DFT results

Task: estimate the DFT (r2SCAN) result for Zr4O (space group R-3).
Answer: formation enthalpy -1.2 eV atom⁻¹